First-principles data

Calculations on substitutional B on the O site (BO) in bixbyite In2O3 in No. 206 (defect charge +5, off-center B resembling an interstitial next to a vacancy, scattering by free carriers excluded, 1e20 defects per cm³) with PBEsol (partly with r2SCAN force constants) + T-matrix and Boltzmann transport (remark: the same calculation in r2SCAN missed its lab check on dopants that give free carriers; the defect's scattering is probably a little low) yield a κ_lat(200 K) of 11.5 W m⁻¹ K⁻¹, a κ_lat(400 K) of 6.48 W m⁻¹ K⁻¹ and a κ_lat(600 K) of 4.77 W m⁻¹ K⁻¹.

Calculations on interstitial Co in cubic BAs in F-43m (charge +1, 2 unpaired electrons, no free-carrier scattering, 1e20 defects/cm³) with HSE06 (partly with r2SCAN force constants) + T-matrix and Boltzmann transport (remark: the same calculation in r2SCAN missed its lab check on dopants that give free carriers; leaves out scattering by the defect's spin or reorientation; from a small supercell, whose images affect the defect strongly) yield a κ_lat(200 K) of 226 W m⁻¹ K⁻¹, a κ_lat(400 K) of 129 W m⁻¹ K⁻¹ and a κ_lat(600 K) of 101 W m⁻¹ K⁻¹.

Calculations on an Ar interstitial (Ar_i) in cubic diamond (C) (defect conc. 1E20/cm³, charge 0) with HSE06 (partly with r2SCAN force constants) + T-matrix and Boltzmann transport (remark: the same calculation in r2SCAN missed its lab check; from a small supercell, whose images affect the defect strongly) yield a κ_lat(200 K) of 1300 W m⁻¹ K⁻¹, a κ_lat(400 K) of 526 W m⁻¹ K⁻¹ and a κ_lat(600 K) of 431 W m⁻¹ K⁻¹.

Calculations on a Ti interstitial (Ti_i) in 4H-SiC (4H polytype, charge state +2, spin S = 2/2, scattering by free carriers excluded, 1·10²⁰ defects per cm³, orientationally averaged) with r2SCAN + T-matrix and Boltzmann transport (remark: this method missed its lab check on dopants that give free carriers; the defect's scattering is probably a little low; leaves out scattering by the defect's spin or reorientation) yield a κ_lat(200 K) of 377 W m⁻¹ K⁻¹, a κ_lat(400 K) of 153 W m⁻¹ K⁻¹ and a κ_lat(600 K) of 102 W m⁻¹ K⁻¹.

Calculations on substitutional Cr on the Zn site (CrZn) in ZnO (defect conc. 1E20/cm3, q = +1, 3 unpaired e⁻, directional avg., excl. free-carrier scattering) with HSE06 (partly with r2SCAN force constants) + T-matrix and Boltzmann transport (remark: the same calculation in r2SCAN missed its lab check on dopants that give free carriers; the defect's scattering is probably a little low; leaves out scattering by the defect's spin or reorientation) yield a κ_lat(200 K) of 55.7 W m⁻¹ K⁻¹, a κ_lat(400 K) of 28.2 W m⁻¹ K⁻¹ and a κ_lat(600 K) of 18.3 W m⁻¹ K⁻¹.

With r2SCAN + T-matrix and Boltzmann transport, we obtain for a F interstitial (F_i) in GaAs (charge state +1, free-carrier scattering neglected, defect concentration 1 × 10²⁰ cm⁻³) (remark: this method missed its lab check on dopants that give free carriers; the defect's scattering is probably a little low; rough, as an atom is too loosely held to be harmonic; its structure depends on the supercell's size) a κ_lat(200 K) of 32.4 W m⁻¹ K⁻¹, a κ_lat(400 K) of 19.1 W m⁻¹ K⁻¹ and a κ_lat(600 K) of 13.5 W m⁻¹ K⁻¹.

Calculations on substitutional La on the Ga site (LaGa) in corundum-type Ga2O3 (neutral charge state, relaxed off-site La, defect density 1e20 cm^-3, orientation-averaged) with r2SCAN + T-matrix and Boltzmann transport (remark: this method missed its lab check; the change in the bonds probably reaches beyond the atoms calculated) yield a κ_lat(200 K) of 20.9 W m⁻¹ K⁻¹, a κ_lat(400 K) of 10.1 W m⁻¹ K⁻¹ and a κ_lat(600 K) of 6.87 W m⁻¹ K⁻¹.

With HSE06 (partly with r2SCAN force constants) + T-matrix and Boltzmann transport, we obtain for substitutional Re on the Mg site (ReMg) in MgO (charge state -1, free-carrier scattering neglected, defect concentration 1 × 10²⁰ cm⁻³) (remark: the same calculation in r2SCAN missed its lab check on dopants that give free carriers; the defect's scattering is probably a little low) a κ_lat(200 K) of 44.0 W m⁻¹ K⁻¹, a κ_lat(400 K) of 26.7 W m⁻¹ K⁻¹ and a κ_lat(600 K) of 18.5 W m⁻¹ K⁻¹.

Calculations on substitutional S on the Sb site (SSb) in GaSb (charge state +1, free-carrier scattering neglected, defect concentration 1 × 10²⁰ cm⁻³) with PBEsol (partly with r2SCAN force constants) + T-matrix and Boltzmann transport (remark: the same calculation in r2SCAN missed its lab check on dopants that give free carriers; the defect's scattering is probably a little low; the host's gap nearly or wholly closes in this functional) yield a κ_lat(200 K) of 31.3 W m⁻¹ K⁻¹, a κ_lat(400 K) of 16.0 W m⁻¹ K⁻¹ and a κ_lat(600 K) of 10.2 W m⁻¹ K⁻¹.

With r2SCAN + T-matrix and Boltzmann transport, we obtain for substitutional Pt on the Ga site (PtGa) in GaN (defect conc. 1E20/cm3, q = -1, 2 unpaired e⁻, directional avg., excl. free-carrier scattering) (remark: this method missed its lab check on dopants that give free carriers; the defect's scattering is probably a little low; leaves out scattering by the defect's spin or reorientation) a κ_lat(200 K) of 80.0 W m⁻¹ K⁻¹, a κ_lat(400 K) of 55.8 W m⁻¹ K⁻¹ and a κ_lat(600 K) of 44.3 W m⁻¹ K⁻¹.

With HSE06 (partly with r2SCAN force constants) + T-matrix and Boltzmann transport, we obtain for a P interstitial (P_i) in alpha-Al2O3 in No. 167 (direction-averaged, q = -1, n_def = 1e20 cm⁻³, carrier-phonon scattering not included) (remark: the same calculation in r2SCAN missed its lab check on dopants that give free carriers; the defect's scattering is probably a little low) a κ_lat(200 K) of 35.3 W m⁻¹ K⁻¹, a κ_lat(400 K) of 18.1 W m⁻¹ K⁻¹ and a κ_lat(600 K) of 13.0 W m⁻¹ K⁻¹.

With PBEsol (partly with r2SCAN force constants) + T-matrix and Boltzmann transport, we obtain for an Au interstitial (Au_i) in beta-Si3N4 (direction-averaged, q = +1, n_def = 1e20 cm⁻³, carrier-phonon scattering not included) (remark: the same calculation in r2SCAN missed its lab check on dopants that give free carriers; the defect's scattering is probably a little low; this method makes the pure crystal's conductivity far too high) a κ_lat(200 K) of 135 W m⁻¹ K⁻¹, a κ_lat(400 K) of 72.8 W m⁻¹ K⁻¹ and a κ_lat(600 K) of 48.7 W m⁻¹ K⁻¹.